Ti2YLiO6 (#146) (+1% uniaxial strain along [11-20], other dimensions held) was studied in GGA-PBEsol, where its energy relative to the unstrained structure equals 0.701 meV atom⁻¹ and its uniaxial stress (tension positive) equals 2.542 GPa.